compound  symmetry  functional  result
monoclinic AuCrSe₄  P2/m  r2SCAN meta-GGA  mean atomic volume 22.7 A^3/atom
marcasite-type RuN₂  -  r2SCAN meta-GGA  phonon energy at which the cumulative resistivity at 77 K reaches 50% of its total 20 meV